Sr3AgIn(001) in #63, film thickness 5.6 Å / GAM / work function: 2.7 eV
Pd2Au2AgCu2 in #12, neutral Au vacancy, 28-atom simulation cell / MS0 / density of states within about 0.4 eV of the Fermi level: 0.354 states/eV per atom
Ta3WS6Se2 in #44, Te incorporated on the Se sublattice, substitution level 1/4 / OFR2 / density of states within about 0.4 eV of the Fermi level: 0.497 states/eV per atom
TaV2W3 in #123, neutral C interstitial defect, 24-atom simulation cell / HSE03 / density of states within about 0.4 eV of the Fermi level: 0.589 states/eV per atom
τ-MnAl in P4/mmm / WC / density of states within about 0.4 eV of the Fermi level: 0.596 states/eV per atom / spin polarisation near the Fermi level: -38.29 % / largest spin moment on one atom: 2.403 μB [measured: MnAl (τ, P4/mmm): ordered moment 1.94 μB (for Mn)]
RbHg2InTe4 in #23 / r²SCAN+D3(BJ)+SOC / electron effective mass: 0.26 m_e
In3GaSe2S2 in Cm, neutral In vacancy (next to 1 Ga, 1 S and 2 Se), 24-atom cell / r²SCAN+D3(BJ) / net spin moment of the cell: 1 μB / largest spin moment on one atom: 0.170 μB
Ca2La2Ru in #10, Ir incorporated on the Ru sublattice, substitution level 1/6 / MS-PBEl (remark: doubtful: it includes the strain energy of another functional's geometry) / substitution energy: -1.0 eV
Ta5GaSi2 in #69, Cd incorporated on the Ga sublattice, substitution level 1/4 / MACE-MPA-0 (machine-learned potential) / substitution energy: 2.2 eV
Rb2AgPS4 in P-1, (100) surface, 11.5 Å film / rev-vdW-DF2 (remark: doubtful: it includes the strain energy of another functional's geometry) / surface energy: 0.3 J/m2
ZrVS4 in #7 / DFT (r2SCAN) / density of states within about 0.4 eV of the Fermi level: 0.218 states/eV per atom / spin polarisation near the Fermi level: 80.70 % / largest spin moment on one atom: 1.314 μB
HfNb2IrO8 in #65, neutral Hf-on-Nb antisite, 24-atom supercell, elemental reference states / hybrid DFT (HSE06) (remark: doubtful: it includes the strain energy of another functional's geometry) / formation energy: -2.6 eV
Pt5Pd7 in #8, neutral Pt vacancy (site 2 of 5), 36-atom simulation cell / hybrid DFT (HSE06) / density of states within about 0.4 eV of the Fermi level: 1.162 states/eV per atom
LaZr2CrN4 in #11 / PBEsol+DMFT / largest lasting moment of a d shell in the paramagnet: 0.689 μB / largest instantaneous moment of a d shell: 2.010 μB
V2FePt5 in Cmmm / DFT-PBEsol (remark: doubtful) / mean distance from Fe to its 12 nearest neighbours: 2.696 Å
Mg2BeCd3Te6 in #156, Sb incorporated on the Te sublattice (site 3 of 6), x_Sb = 4.17% / DFT (LDA) (remark: doubtful: the moment doesn't fit the electron count, so bands are partly filled on this k-mesh) / net spin moment of the cell: 0.555 μB / largest spin moment on one atom: 0.125 μB
Ra2MgF6(100) in #139, film thickness 4.1 Å / HSE12 (remark: doubtful: it includes the strain energy of another functional's geometry) / surface energy: 0.4 J/m2
Li2MnBr5 in Cm, Sn substituting for Mn, 1 in 4 / DFT (r2SCAN) (remark: doubtful: the moment doesn't fit the electron count, so bands are partly filled on this k-mesh) / net spin moment of the cell: 4.332 μB / largest spin moment on one atom: 4.138 μB
epsilon-molybdenum trioxide, Ru incorporated on the Mo sublattice, substitution level 1/8 / r²SCAN-L / net spin moment of the cell: 2 μB / largest spin moment on one atom: 0.982 μB
Be17Ta2 in #166 / revTPSS / density of states within about 0.4 eV of the Fermi level: 0.174 states/eV per atom
Cd2Zn3Hg3S2Te6 in #5 / PBEsol+D3 / electron effective mass: 0.04 m_e
Hf4Nb2Al3C3 in #15, Zn incorporated on the Al sublattice (site 2 of 2), substitution level 1/6 / SCAN+rVV10 (remark: doubtful: it includes the strain energy of another functional's geometry) / substitution energy: 0.6 eV
V4Co3Os in Im-3m / DFT-PBEsol / magnetocrystalline anisotropy per volume (positive for an easy axis): 0.000 MJ/m³ / orbital moment of the most magnetic element: 0.045 μB / energy of mixing from VCo and VOs in the Pm-3m structure: -19.11 meV/atom / Poisson's ratio (Hill average): 0.348 / longitudinal speed of sound in a polycrystal: 6.078 km/s / transverse speed of sound in a polycrystal: 2.938 km/s
V3Cr4 in R3m, Ti substituting for V (site 1 of 3), 1 in 12 / DFT (r2SCAN) / density of states within about 0.4 eV of the Fermi level: 0.891 states/eV per atom